Calculated properties

InGaZnO₄ in the amorphous state, O atom (bonded to 4 In; 3.27 Å from the defect) at an O vacancy holding one H (charge +1; as H on metal; the missing O was bonded to 1 In, 1 Ga and 2 Zn; nearest metals Ga at 1.9 Å, In at 2.3 Å, Zn at 2.6 Å, Zn at 3.1 Å and In at 3.6 Å) by r2SCAN (remark: such values missed their lab check; a learned potential made the glass; includes a lasting rearrangement of the glass) -> C_Q(¹⁷O) -2.38 MHz, quadrupole asymmetry parameter η 0.23